First-principles data

With optB88-vdW//rev-vdW-DF2, we obtain for the reaction MoCl4* → MoCl3* + Cl* on Mo(110) precovered with 10.7 CO per nm² (1.12 nm² cell) (remark: the same calculation in rev-vdW-DF2 missed its lab check on clean surfaces' barriers; the saddle has no imaginary mode on a rigid slab) an apparent activation energy relative to the gas-phase reactant of -0.49 eV.
With r2SCAN+rVV10//rev-vdW-DF2, we obtain for the Si2H6* → SiH3SiH2* + H* step on an Ir(111) slab with 2.5 Me-amd per nm² already adsorbed (1.61 nm² cell, Me-amd: N,N'-dimethylacetamidinate) (remark: the same calculation in rev-vdW-DF2 missed its lab check on clean surfaces' barriers; the saddle is mainly another motion than the bond's breaking; further bonds break past the saddle) an apparent activation energy relative to the gas-phase reactant of -0.30 eV.
With r2SCAN+rVV10//rev-vdW-DF2, we obtain for CH3CHCH2(ads) → CH2CHCH2(ads) + H(ads) on Si-terminated IrSi(011), axes b < a < c, at an Cl precoverage of 5.1 nm⁻² (1.57 nm² cell) (remark: the same calculation in rev-vdW-DF2 missed its lab check on clean surfaces' barriers; the layer rearranges into a higher form than its reference, and a lower one may exist; any barrier to entering the layer is left out) an apparent activation energy relative to the gas-phase reactant of -0.21 eV.
With r2SCAN+rVV10//rev-vdW-DF2, we obtain for cleavage of RuCl4* into RuCl3* + Cl* on a RuAl(100) slab terminated by Al and pre-covered by 4.7 C2H5 per nm² (1.07 nm² cell) (remark: the same calculation in rev-vdW-DF2 missed its lab check on clean surfaces' barriers; the barrier may be too high, as the path starts above the reactants' lowest state; the layer rearranges into a higher form than its reference, and a lower one may exist; may be bound too weakly, as this method favours another spin) an apparent activation energy relative to the gas-phase reactant of -3.80 eV and a coverage-induced shift of the transition-state energy from its clean-surface value, both relative to the gas phase of 2.67 eV.
With r2SCAN+rVV10//rev-vdW-DF2, we obtain for the reaction Rh(acac)(cod)* → Rh(acac)* + cod* on Rh(111) precovered with 11.4 Al per nm² (1.57 nm² cell, acac: acetylacetonate, cod: 1,5-cyclooctadiene) (remark: the same calculation in rev-vdW-DF2 missed its lab check on clean surfaces' barriers; the layer has a lower arrangement that the search missed; the barrier may be far too high, as the path may not begin at the reactant's lowest pose; the saddle has no imaginary mode on a rigid slab; the surface itself rearranges; the search may have missed a lower arrangement of the layer; the slab's lower magnetic state isn't used) an apparent activation energy relative to the gas-phase reactant of -3.25 eV.
Calculations on transfer of a N(CH3)2 ligand from adsorbed Al(N(CH3)2)2(EtCp) to the Al-terminated Ni2Al3(10-11) surface, leaving Al(N(CH3)2)(EtCp)* with r2SCAN+rVV10//rev-vdW-DF2 (remark: the same calculation in rev-vdW-DF2 missed its lab check; the barrier may be far too high, as the path may not begin at the reactant's lowest pose) yield an apparent activation energy relative to the gas-phase reactant of -2.70 eV.
With r2SCAN+rVV10//rev-vdW-DF2, we obtain for AlH(CH3)2* dissociation to Al(CH3)2* + H* on the Al/Ni termination of NiAl(110), Cp-precovered at 2.4 nm⁻² (1.64 nm² cell) (remark: the same calculation in rev-vdW-DF2 missed its lab check on clean surfaces' barriers; the layer rearranges into a higher form than its reference, and a lower one may exist; the search may have missed a lower arrangement of the layer; any barrier to entering the layer is left out) an apparent activation energy relative to the gas-phase reactant of -1.94 eV.
With RPBE//rev-vdW-DF2, we obtain for the reaction Ru(PhEt)(chd)* → Ru(cyclo[CH2CHCHCHCHCH])(PhEt)* + H* on Ru(10-15) precovered with 11.8 H per nm² (1.69 nm² cell, PhEt: ethylbenzene, chd: 1,3-cyclohexadiene) (remark: the barrier may be too low, as DFT didn't follow the whole path; any barrier to entering the layer is left out) an apparent activation energy relative to the gas-phase reactant of 0.23 eV.
Calculations on SiH2I2* → SiHI2* + H* over Ni/Si-terminated NiSi(111) carrying 1.9 dmap/nm² (1.54 nm² cell, dmap: 1-dimethylamino-2-propoxide) with RPBE//rev-vdW-DF2 (remark: the layer has a lower arrangement that the search missed) yield an apparent activation energy relative to the gas-phase reactant of 0.30 eV.
Calculations on SiCl4(ad) → SiCl3(ad) + Cl(ad) on Co/Si-terminated CoSi(100) precovered with CO at 3.4 × 10¹⁴ cm⁻² (1.17 nm² cell) with r2SCAN+rVV10//rev-vdW-DF2 (remark: the same calculation in rev-vdW-DF2 missed its lab check on clean surfaces' barriers; any barrier to entering the layer is left out; DFT didn't follow the whole path; the slab's lower magnetic state isn't used) yield an apparent activation energy relative to the gas-phase reactant of -0.39 eV.
Calculations on the reaction WO2Cl2* → WOCl2* + O* on Si-terminated tetragonal WSi2(112) precovered with 5.6 I per nm² (1.24 nm² cell) with r2SCAN+rVV10//rev-vdW-DF2 (remark: the same calculation in rev-vdW-DF2 missed its lab check on clean surfaces' barriers; the surface itself rearranges; counts from the reactant's rearranged layer; the top may be too high, as its layer is in a higher form than the reactant's; may include a further rebuilding of the surface) yield an apparent activation energy relative to the gas-phase reactant of -0.89 eV and a coverage-induced shift of the transition-state energy from its clean-surface value, both relative to the gas phase of 1.27 eV.
With rev-vdW-DF2, we obtain for the reaction SiCl4* → SiCl3* + Cl* on Ru/Si-terminated CsCl-type RuSi(110) precovered with 12.3 O per nm² (0.97 nm² cell) (remark: this method missed its lab check on clean surfaces' barriers; the layer has a lower arrangement that the search missed; the surface itself rearranges; counts from the reactant's rearranged layer; the search may have missed a lower arrangement of the layer; may include a further rebuilding of the surface; only an estimate, as no saddle converged; DFT didn't follow the whole path) an apparent activation energy relative to the gas-phase reactant of 1.68 eV.
Calculations on the surface reaction MoO2Cl2_ad → MoOCl2_ad + O_ad on Si-terminated MoSi2(112) (tetragonal phase) in the presence of 8.1 coadsorbed Cl per nm² (1.24 nm² cell) with rev-vdW-DF2 (remark: this method missed its lab check on clean surfaces' barriers; the layer has a lower arrangement that the search missed; the surface itself rearranges; the layer rearranges into a higher form than its reference, and a lower one may exist; may include a further rebuilding of the surface; any barrier to entering the layer is left out) yield an apparent activation energy relative to the gas-phase reactant of -0.75 eV.
Calculations on the decomposition of SiCl3I* to SiCl2I* and Cl* on the Sc/Si-terminated (010) surface of ScSi indexed with c < a < b with r2SCAN+rVV10//rev-vdW-DF2 (remark: the same calculation in rev-vdW-DF2 missed its lab check; it probably has a faster way to split; only an estimate, as no saddle converged; a reactant or product has no intact minimum) yield an apparent activation energy relative to the gas-phase reactant of -0.30 eV.
With rev-vdW-DF2, we obtain for cleavage of Si3H8* into SiH3SiH2SiH2* + H* on a NiSi2(111) slab terminated by Si and pre-covered by 7.8 CO per nm² (1.15 nm² cell) (remark: this method missed its lab check on clean surfaces' barriers; the layer has a lower arrangement that the search missed; the surface itself rearranges; counts from the reactant's rearranged layer; the top may be too high, as its layer is in a higher form than the reactant's; the layer is metastable; any barrier to entering the layer is left out) an apparent activation energy relative to the gas-phase reactant of 0.14 eV.
With RPBE//rev-vdW-DF2, we obtain for the reaction AlH3(N(CH3)3)* → AlH2(N(CH3)3)* + H* on Al-terminated Al3Ti(110) precovered with 3.6 N(CH3)2 per nm² (1.4 nm² cell) (remark: the layer rearranges into a higher form than its reference, and a lower one may exist; any barrier to entering the layer is left out) an apparent activation energy relative to the gas-phase reactant of 1.18 eV.